Calculated properties

Q: What does TASK give for a near-interface Si dangling bond backed by three Si, SiO₂ on Si(001) (0.8 Å into the Si from interface 2) (remark: one site in one model; the same calculation in HSE06 failed its lab check)?
A: The U_eff (q = 0) is 1.05 eV.

Q: What does harmonic transition-state theory on RPBE//rev-vdW-DF2 give for SiI₃_ad → SiI₂_ad + I_ad on the (010) facet of ScSi terminated by both Sc and Si (axis lengths c < a < b) (remark: the program warned about an electronic state; the saddle is mainly another motion than the bond's breaking; a reactant or product has no intact minimum; further bonds break past the saddle)?
A: The log10(k_1/s⁻¹), forward step, T = 200 °C is 9.4, the log10(k_1/s⁻¹), forward step, T = 300 °C is 9.9 and the log10(k_1/s⁻¹), forward step, T = 400 °C is 10.3.

Q: What does r2SCAN with semicore states give for an O atom (bonded to 2 In, 1 Ga and 1 Zn at 2.05 to 2.18 Å) in reduced-density amorphous InGaZnO₄ (ρ = 5.24 g cm⁻³) (defect-free, quenched sample 6) (remark: such values missed their lab check; a learned potential made the glass)?
A: The NQCC C_Q for ¹⁷O is -1.95 MHz.

Q: What does PBE0-D3(BJ)//ωB97X-D3(BJ) give for gaseous Ni(O2CH) (name: (formato)nickel) (remark: not checked against measurements)?
A: The vertical ionization potential is 8.37 eV and the AIE is 8.22 eV.

Task: estimate the rev-vdW-DF2//r2SCAN+rVV10 result for the reaction O-H* + SiH3(NSi2H6) → O-SiH3* + disilazane (first ligand exchange) on hydroxylated monoclinic HfO2(-111), with 2.3 terminal OH and 2.3 bridging OH per nm² (1.31 nm² cell) (remark: r2SCAN+rVV10 missed its lab check on barriers; other bonds change too).
Answer: TS energy vs. separated reactants -0.44 eV, backward barrier from the adsorbed products 0.33 eV and overall energy barrier including desorption (largest rise from any state to a later one) 0.35 eV

Q: What does DD-r2SCAN give for the point defect C_N in aluminum nitride (net spin 1 μB at charge +4 and 0 μB at charge +3) (remark: it has rearranged away from the named sites; one charge is never the lowest (negative U); a lower electronic state was found; an unsure charge correction; such values missed their lab check)?
A: The E_em^vert (e⁻ capture, initial q = +4) is 4.35 eV and the vertical optical ionization energy, hole to the valence band, initial charge state +4 is 2.30 eV.

Q: What does ωB97M-V//r2SCAN+rVV10 give for the reaction Ta-O-H* + HfCl4 → Ta-O-HfCl3* + HCl (next cycle's ligand exchange; following O-H* + TaCl5 → O-TaCl4* + HCl and then O-TaCl4* + H2O → O-TaCl3(OH)* + HCl and then O-TaCl3(OH)* + H2O → O-TaCl2(OH)2* + HCl and then O-TaCl2(OH)2* + H2O → O-TaCl(OH)3* + HCl and then O-TaCl(OH)3* + H2O → O-Ta(OH)4* + HCl; the grafted Ta is bonded to one O and one OH of the surface) on α-cristobalite SiO2(101) with 4.9 single silanols per nm² (1.63 nm² cell) (remark: not checked against measurements)?
A: The binding energy before reaction (negative if bound) is -2.21 eV, the energy of the separated products relative to the separated reactants is -1.03 eV, the overall reaction energy at the best site found, separated reactants to separated products is -1.17 eV, the ΔE_rxn from the separated reactants to the adsorbed products, prior to desorption is -1.35 eV and the desorption energy of the gaseous product is 0.32 eV.

Task: estimate the PBEsol result for Sn_3 on clean Ta-terminated θ-TaN(0001) (lowest form found, unreacted with the surface) (remark: the same calculation in r2SCAN+rVV10 missed its lab check; the program warned about an electronic state).
Answer: cohesive energy per atom of the adsorbed cluster, including its bonding to the surface, vs. free atoms (positive = bound) 5.02 eV

Q: What does PW6B95-D3(BJ)//ωB97X-D3(BJ) give for gas-phase ligand exchange between RuOF₄ and Si₂H₆ to form RuH(O)F₃ and SiH₃SiH₂F (remark: not checked against measurements; a species has a lower, rearranged form)?
A: The enthalpy of reaction at 298 K is -151.0 kJ/mol.

Task: estimate the transition-state theory with Eckart tunneling on r2SCAN-D4//ωB97X-D3(BJ) result for the gas-phase reaction Si(CH3)3(NHSi(CH3)3) + cyclo[CH2SiH2CH2SiH2] → Si(CH3)3(CH2SiH2CH2SiH2NHSi(CH3)3) (second reactant: a molecular model of a carbosilane ring of two Si; surface modeled: a low-k organosilicate) (remark: not checked against measurements).
Answer: common logarithm of the high-pressure limiting rate coefficient in cm³ molecule⁻¹ s⁻¹ at 100 °C -40.5, common logarithm of the high-pressure limiting rate coefficient in cm³ molecule⁻¹ s⁻¹ at 200 °C -35.5, common logarithm of the high-pressure limiting rate coefficient in cm³ molecule⁻¹ s⁻¹ at 300 °C -32.3 and common logarithm of the high-pressure limiting rate coefficient in cm³ molecule⁻¹ s⁻¹ at 400 °C -30.0

Task: estimate the ωB97X-D3(BJ) result for gaseous Me-amd (name: the neutral radical of the N,N'-dimethylacetamidinato ligand).
Answer: zero point energy (ZPE) 3.482 eV

Q: What does harmonic transition-state theory on rev-vdW-DF2 give for the decomposition of surface-bound CH₂CHCH to surface-bound CH₂CHC and hydrogen adatom on Rh(111) (remark: this method missed its lab check on barriers)?
A: The log10(k_1/s⁻¹), forward step, T = 200 °C is 10.7, the log10(k_1/s⁻¹), forward step, T = 300 °C is 11.1, the log10(k_1/s⁻¹), forward step, T = 400 °C is 11.4 and the log10 k_b (s⁻¹ per site, unit coverages) at 300 °C is 8.4.

Task: estimate the harmonic transition-state theory on RPBE//rev-vdW-DF2 result for the surface reaction Al(CH₃CH(CH₂)CH₃)(C5H5)* → Al(CH₃CH(CH₂)CH₃)* + C5H5* on Al₃Sc(111) (Al/Sc termination).
Answer: log10(k_1/s⁻¹), forward step, T = 200 °C 10.8, log10(k_1/s⁻¹), forward step, T = 300 °C 11.1, log10(k_1/s⁻¹), forward step, T = 400 °C 11.3 and log10 k_b (s⁻¹ per site, unit coverages) at 300 °C 3.1

Q: What does r2SCAN give for an O atom (bonded to 3 Ga; to 1 In and 2 Ga without the defect; 3.76 Å from the defect) at interstitial H (charge -1; as a hydroxyl; nearest metals Ga at 2.5 Å, In at 2.5 Å, Ga at 2.5 Å, Ga at 2.8 Å and In at 2.9 Å) in amorphous In-Ga mixed oxide with a molar In-to-Ga ratio of 1:5 (remark: not checked against measurements; a learned potential made the glass; metals trap two of the electrons, and in HSE06 such forms are almost never as stable as charge +1; without the cell's charged background, about 0.2 eV higher per unit of positive charge; with the core hole its sign may differ)?
A: The initial-state O 1s binding energy relative to the average for oxygen in the defect-free film is -0.42 eV and the O 1s BE shift (initial state only, same atom, defective minus pristine) is -0.37 eV.

Task: estimate the r2SCAN result for Na interstitial in a-Ti₄₂Si₈N₅₀ (relaxed from the largest voids, mean over sites) (remark: a learned potential made the glass).
Answer: q_Bader(Na) at the lowest-barrier saddle point 0.82 e, QTAIM atomic volume of Na at the saddle point of the hop with the smallest migration barrier 7.6 Å3, magnetic moment of Na at the saddle point of the lowest-barrier hop 0.0 μ_B and closest-atom distance from Na at the transition state of the lowest-barrier diffusion hop 2.20 Å

Task: estimate the r2SCAN result for an In atom (with a share of the trapped electrons; neighbours O at 2.17, 2.18, 2.20 and 2.25 Å; nearest metal Ga at 2.64 Å; 2.79 Å from the defect) at interstitial H (charge -1; as a hydroxyl; nearest metals Ga at 2.7 Å, In at 2.7 Å, In at 2.8 Å, In at 2.9 Å and In at 3.1 Å) in amorphous In-Ga-Zn-O (In:Ga:Zn = 2:2:1) (remark: such values missed their lab check, which had only other elements; a learned potential made the glass; metals trap two of the electrons, and in HSE06 such forms are almost never as stable as charge +1).
Answer: quadrupole coupling constant C_Q of ¹¹⁵In -283 MHz and quadrupolar asymmetry parameter η_Q 0.86

Q: What does one-shot HSE06 on r2SCAN+rVV10 orbitals and geometries give for a free-standing (210) film of 8 cation layers cut from antipolar orthorhombic (Pbca) ZrO2 (indexed on a 10.1 × 5.3 × 5.1 Å cell, bare) (remark: not checked against measurements; the k-mesh can miss a band edge)?
A: The electron affinity measured from the bulk E_C to the mean of the two surface vacuum levels is 1.43 eV.

Task: estimate the HSE06 result for an O vacancy occupied by a single H atom in amorphous In-Ga-Zn-O (In:Ga:Zn = 1:4:1) (mean over sites) (remark: a learned potential made the glass; not checked against measurements).
Answer: reaction energy per H for filling the vacancy from H₂ gas (negative = favorable), charge state 0 when empty and +1 when filled, Fermi level at the CBM -0.13 eV and reaction energy per H for filling the vacancy from H₂ gas (negative = favorable), charge state +2 when empty and +1 when filled, Fermi level at the CBM -0.84 eV

Q: What does ωB97M-V//ωB97X-D3(BJ) give for the gas-phase dissociative electron attachment e⁻ + SiMe(vinyl) → SiMe + C2H3⁻ (remark: not checked against measurements)?
A: The thermochemical threshold E_th(0 K) is 3.00 eV.

Q: What does a collision-limit estimate on ωB97M-V//PBE0-D3(BJ) give for the gas-phase reaction PdMe2(cod) → PdMe2 + cod (cod: 1,5-cyclooctadiene) (remark: not checked against measurements)?
A: The upper bound on log10(k∞/s⁻¹) at 200 °C is 2.5, the upper bound on log10(k∞/s⁻¹) at 300 °C is 5.4 and the upper bound on log10(k∞/s⁻¹) at 400 °C is 7.5.

Q: What does r2SCAN + transition-state theory with r2SCAN vibrations give for the Rh vacancy on the Rh/Si-terminated (010) surface of MnP-type RhSi (ideal cut) (remark: this method missed its lab check on pure metals' adatoms)?
A: The log10 of the [100]-direction defect diffusion coefficient in cm²/s at 300 °C is -9.7, the base-10 logarithm of the surface mass-transport coefficient δD in cm³ s⁻¹ in the [100] direction at 100 °C, stoichiometric material is -32.3, the base-10 logarithm of the surface mass-transport coefficient δD in cm³ s⁻¹ in the [100] direction at 300 °C, stoichiometric material is -23.7 and the base-10 logarithm of the surface mass-transport coefficient δD in cm³ s⁻¹ in the [100] direction at 400 °C, stoichiometric material is -21.3.

Q: What does PBE0-D3(BJ)/SMD//B3LYP-D4 give for peracetic acid oxidation of the Si-H bond of Si(OH)₂F-H in water (3 further explicit waters, etchant at 1 mol/L, multistep oxidation) (remark: this method missed its lab check)?
A: The free energy of the pre-reaction complex with respect to the isolated reactants at 25 °C is 10.4 kJ/mol, the free energy of TS1 (Si–O formation with H transfer) relative to the isolated reactants at 25 °C is 41.9 kJ/mol, the ΔG of the adduct intermediate with respect to the separate reactants at 25 °C is 39.2 kJ/mol, the Gibbs energy at 25 °C of the 2nd TS (forming bond H–O, breaking bonds Si–H and O–O) minus that of the separated reactants is 71.1 kJ/mol and the ΔG_PC relative to isolated reactants (T = 25 °C) is -436.5 kJ/mol.

Task: estimate the r2SCAN-D4//ωB97X-D3(BJ) result for PtCl⁻ formation by electron attachment to gas-phase PtCl₂ with loss of a neutral chlorine atom (remark: not checked against measurements).
Answer: thermochemical threshold E_th(0 K) 1.77 eV

Task: estimate the binary-encounter-Bethe (BEB) theory on Hartree-Fock orbitals with an ωB97M-V threshold result for gaseous AlHI (name: hydridoiodoaluminium) (remark: not checked against measurements).
Answer: electron-impact ionisation rate coefficient for Maxwellian electrons at kT = 2 eV 7.5e-16 m³/s, electron-impact ionisation rate coefficient for Maxwellian electrons at kT = 3 eV 4.6e-15 m³/s, electron-impact ionisation rate coefficient for Maxwellian electrons at kT = 5 eV 2.3e-14 m³/s and electron-impact ionisation rate coefficient for Maxwellian electrons at kT = 10 eV 9.2e-14 m³/s